According to r²SCAN+D3(BJ), zircon-type BNbO₄ has a heat of formation of -2.82 eV atom⁻¹.
At the MACE-MPA-0 (machine-learned potential) level, BaSrScTaO₆ (P4₂/mmc, No. 131) shows a heat of formation of -3.34 eV atom⁻¹.
At the PET-MAD-S 1.6 (machine-learned potential) level, ZrSi (Cmcm, No. 63) shows a heat of formation of -0.55 eV atom⁻¹. Experimentally, ZrSi (phase not stated) has a formation enthalpy of -154.9 kJ/mol, or -0.8027 eV/atom.
According to MACE-MPA-0 (machine-learned potential), MnPtNi₂ (Cmmm, No. 65) (remark: not the ground state) has a heat of formation of -0.16 eV atom⁻¹.